{"formula": "GaAlAsP", "sg": "Cm", "case": "-1.5% uniaxial strain along [100]", "xc": "DFT-r2SCAN", "theoretical smallest direct gap [eV]": 2.043}